crystalline Ag3Ni/a-ZrO2, interfacial oxygen 4.5 nm⁻² / r2SCAN with HSE06 band edges (remark: a learned potential made the glass; doubtful) / p-SBH 2.417 eV